Formula & System & Functional & Remark & Result \\
\hline
Σ3 CSL asymmetric tilt boundary in bcc W (GB planes (22-1) and (001), rotation axis [1-10]) & - & r2SCAN + Landauer transport & this method missed its lab check; may not be converged & AR 1.63 fΩ m²; average electron reflection coefficient, incident from the (22-1) grain 57.1 %; average electron reflection coefficient, incident from the (001) grain 59.5 %; Landauer conductance per unit area 0.3576 ×10¹⁵ S/m² \\
Al-terminated θ-CuAl2(110) / about 10 Å of melt-quenched TaN / Al-terminated θ-CuAl2(110) junction & minimum-energy sample out of 3 small ones, bottom layer first, close-packed directions ∥ & r2SCAN + Landauer transport & this method missed its lab check on sharp joins of pure metals; a learned potential made the glass & AR 4.90 fΩ m²; electron reflection coefficient R (mean) 81.3 %; Landauer conductance per unit area 0.1660 ×10¹⁵ S/m² \\
Σ5 (310)[001] symmetric tilt grain boundary in bcc Nb & - & LAK + Landauer transport & the same calculation in r2SCAN missed its lab check & AR 0.557 fΩ m²; electron reflection coefficient R (mean) 51.4 %; Landauer conductance per unit area 0.9231 ×10¹⁵ S/m² \\
asymmetric 52.2° grain boundary (3 -4 0)/(2 -11 10) (Σ75) in CsCl-type RuAl & - & LAK + Landauer transport & the same calculation in r2SCAN missed its lab check on pure metals' clean boundaries & AR 1.41 fΩ m²; average electron reflection coefficient, incident from the (3 -4 0) grain 65.6 %; average electron reflection coefficient, incident from the (2 -11 10) grain 65.8 %; Landauer conductance per unit area 0.4650 ×10¹⁵ S/m² \\
fcc Cu(111) / bcc Mo(110) junction & min. energy of 3 small samples, bottom → top, 10:8 in-plane cells, strain ε_max = 0.9%, twist θ = 6° between close-packed rows, ~25 at.% randomly swapped between the two interface planes & r2SCAN + Landauer transport & this method missed its lab check on sharp joins of pure metals; the mixing is imposed, and needn't be stable & AR 1.05 fΩ m²; electron reflection coefficient R (mean), bottom Cu side incidence 53.3 %; average reflection probability R for electrons incident from the upper Mo side 55.4 %; Landauer conductance per unit area 0.5189 ×10¹⁵ S/m² \\
bcc Mo(110) / CrB-type HfAl(001) junction & layers bottom-up, 12:5 surface cells, max. strain 2.6%, close-packed directions parallel & PBEsol + spin-orbit coupling + Landauer transport & the same calculation in r2SCAN missed its lab check on sharp joins of pure metals; an idealized interface & AR 2.90 fΩ m²; electron reflection coefficient R (mean), bottom Mo side incidence 81.1 %; ⟨R⟩ from the top HfAl side 45.6 %; Landauer conductance per unit area 0.2184 ×10¹⁵ S/m² \\
L12 Al3Sc(111) / about 10 Å of melt-quenched TiN / L12 Al3Sc(111) junction & mean of 3 small samples, listed from the bottom up, close-packed rows parallel, the two leads twinned & r2SCAN + Landauer transport & this method missed its lab check on sharp joins of pure metals; a learned potential made the glass; the film has reacted with the leads; it has moments that may be an artifact & AR 5.43 fΩ m² \\
Σ31 (7-32)[11-2] symmetric tilt grain boundary in CsCl-type IrAl & - & r2SCAN + Landauer transport & this method missed its lab check on pure metals' clean boundaries; may not be converged & AR 7.95 fΩ m²; electron reflection coefficient R (mean) 71.3 %; Landauer conductance per unit area 0.08968 ×10¹⁵ S/m² \\
the Σ89 (850)[001] symmetric tilt grain boundary in fcc Ir & - & r2SCAN + Landauer transport & this method missed its lab check; may not be converged & AR 0.507 fΩ m²; electron reflection coefficient R (mean) 50.8 %; Landauer conductance per unit area 1.004 ×10¹⁵ S/m² \\
Ti-terminated rock-salt TiN(111)/fcc Cu(111) interface & stack order bottom → top, 9:13 coincidence-lattice match, strained by at most 0.8%, twist angle 14° between consecutive crystals' close-packed rows & LAK + Landauer transport & the same calculation in r2SCAN missed its lab check on sharp joins of pure metals; an idealized interface & AR 1.43 fΩ m²; average electron reflection probability R from the lower TiN side 66.5 %; average reflection probability R for electrons incident from the upper Cu side 60.2 %; Landauer conductance per unit area 0.4432 ×10¹⁵ S/m² \\
the asymmetric 54.0° grain boundary (-2 -11 8)/(-4 -1 2) (Σ63) in CsCl-type NiAl & - & LAK + Landauer transport & the same calculation in r2SCAN missed its lab check on pure metals' clean boundaries; may depend on the cell's size; may not be converged & AR 0.703 fΩ m²; average electron reflection coefficient, incident from the (-2 -11 8) grain 42.2 %; average electron reflection coefficient, incident from the (-4 -1 2) grain 41.6 %; Landauer conductance per unit area 0.5961 ×10¹⁵ S/m² \\
Σ25 (430)[001] symmetric tilt grain boundary in fluorite CoSi2 & - & LDA + Landauer transport & the same calculation in r2SCAN missed its lab check on pure metals' clean boundaries; a lower structure may exist; may depend on the cell's size; its magnetic state is unsure & AR 1.39 fΩ m²; electron reflection coefficient R (mean) 52.9 %; Landauer conductance per unit area 0.3795 ×10¹⁵ S/m² \\